monoclinic SrCaI4 [#10], ε_biax = -2% in the (100) plane
functional: HSE06+D3
a-axis length: 7.263 Å
unit-cell parameter b: 4.555 Å
c-axis length: 7.921 Å
density ρ: 4.026 g cm⁻³
mean nearest-neighbor separation: 3.161 Å
smallest first-neighbour distance of iodine: 3.140 Å

BaSr3O4 [Pm-3m]
functional: DFT-r2SCAN
a-axis length: 5.272 Å
density ρ: 5.261 g cm⁻³
mean nearest-neighbor separation: 2.636 Å
average distance from Sr to its 6 nearest neighbors: 2.636 Å